F diffusion along the Σ5 (210)[001] symmetric tilt grain boundary in fcc Al
functional: DFT (r2SCAN)
remark: this method missed its lab check
segregation energy from its most stable site in bulk Al (negative if bound): -0.78 eV